DFT results

At the r2SCAN molecular dynamics level, one impact of a neutral 50 eV Ar atom on Si(100)-(2×1):F with one F per dimer Si atom (impact at θi = 75°, aimed 0.63 Å off F lying 1.5 Å above the top and 1.83 Å off F lying 1.5 Å above the top, slab held at 0 K, depths counted downward from the highest host atom, negative above it) (remark: one trajectory, not a mean) shows an E_kin,proj(t = 25.9 fs) of 50.08 eV, an E_kin,proj(t = 30.1 fs) of 50.07 eV, an E_kin,proj(t = 51.1 fs) of 49.37 eV, an E_kin,proj(t = 60 fs) of 30.44 eV, an E_kin,proj(t = 72.9 fs) of 22.35 eV and an E_kin,proj(t = 111.2 fs) of 22.31 eV.